formula, case, method, remark, log10 of the reaction rate per free site (s⁻¹) from the gas at 1 Torr and 150 °C, log10 of the reaction rate per free site (s⁻¹) from the gas at 1 Torr and 250 °C, log10 of the reaction rate per free site (s⁻¹) from the gas at 1 Torr and 350 °C, "lg(k/s⁻¹) at 150 °C, reactant already adsorbed", "lg(k/s⁻¹) at 250 °C, reactant already adsorbed", "lg(k/s⁻¹) at 350 °C, reactant already adsorbed"
F-covered amorphous SiO₂ (4.1 F atoms/nm²), "ligand transfer F* + AlH(CH3)2 → H* + AlF(CH3)2, which hands H to a top Si atom (originally bonded to 3 O and 1 F), 1.45 nm² cell", transition-state theory on rev-vdW-DF2//r²SCAN+rVV10, "r2SCAN+rVV10 missed its lab check on barriers; a higher saddle may lie on the way; one patch of a glass that a learned potential made; the surface is metastable, as it has a lower form", 1.6, 1.3, 1.2, 6.9, 7.8, 8.3